| formula | space group | case | theory | α(589 nm) [per μm] | theoretical maximum solar cell efficiency for a film 500 nm thick [%] | ε∞ (IPA) |
|---|---|---|---|---|---|---|
| V2SiO4 | Fd-3m, cubic | gap: own, wavelength: 589, thickness: 500 | r2SCAN+U with independent particles and r2SCAN+U's gap | 0.00 | 12.6 | 4.48 |